{"compound": "monoclinic InGaAl₂O₆", "space_group": "Cm", "method": "MACE-MPA-0 (machine-learned potential)", "formation energy [eV per atom]": -2.4}
{"compound": "rhombohedral BaZrO₂", "space_group": "R3m", "method": "PBE", "formation energy [eV per atom]": -2.3}
{"compound": "monoclinic Al₅InN₆", "space_group": "C2/m", "method": "PW91", "remark": "doubtful: it includes the strain energy of another functional's geometry", "formation energy [eV per atom]": -0.9}
{"compound": "cubic SiIn", "space_group": "Fm-3m", "method": "PET-OMAD-S (machine-learned potential)", "formation energy [eV per atom]": 0.4}
{"compound": "trigonal Sc₂InN₃", "space_group": "P-3m1", "method": "PET-OMAD-S (machine-learned potential)", "formation energy [eV per atom]": -1.3}
{"compound": "HfTaNb2N4", "space_group": "P3m1", "system": "P3m1 order with 10% unlike pairs", "method": "PBE+rVV10L", "remark": "doubtful: it includes the strain energy of another functional's geometry", "formation energy [eV per atom]": -1.3}
{"compound": "tetragonal LiNiVF₆", "space_group": "P4₂nm", "method": "PBE+U", "formation energy [eV per atom]": -2.9}
{"compound": "orthorhombic NbW₂HfSe₈", "space_group": "Pmm2", "method": "MS2", "remark": "doubtful: it includes the strain energy of another functional's geometry", "formation energy [eV per atom]": -0.7}
{"compound": "cubic ordered Al₀.₅Ga₀.₅As", "space_group": "F-43m", "method": "PET-OMat-S (machine-learned potential)", "formation energy [eV per atom]": -0.4}
{"compound": "monoclinic Sc₂CoRuO₆", "space_group": "C2/m", "method": "optB88-vdW", "remark": "doubtful: it includes the strain energy of another functional's geometry", "formation energy [eV per atom]": -2.4}
{"compound": "tetragonal Ti₂Fe₄SnC", "space_group": "P4/mmm", "method": "PBEsol", "remark": "doubtful: it includes the strain energy of another functional's geometry", "formation energy [eV per atom]": 0.2}
{"compound": "orthorhombic MgRuO₃", "space_group": "Pnma", "method": "r2SCAN+rVV10", "remark": "doubtful: it includes the strain energy of another functional's geometry", "formation energy [eV per atom]": -1.9}
{"compound": "trigonal PbSi₇C₈", "space_group": "P3m1", "method": "MACE-MPA-0 (machine-learned potential)", "formation energy [eV per atom]": 0.0}
{"compound": "rhombohedral CaCNSb", "space_group": "R3m", "method": "vdW-DF-cx", "remark": "doubtful: it includes the strain energy of another functional's geometry", "formation energy [eV per atom]": -0.1}
{"compound": "monoclinic Ge₄S₂TeSe", "space_group": "Pm", "method": "optB88-vdW", "remark": "doubtful: it includes the strain energy of another functional's geometry", "formation energy [eV per atom]": -0.3}
{"compound": "tetragonal KBaI₂Br", "space_group": "P4/mmm", "method": "AM05", "formation energy [eV per atom]": -1.7}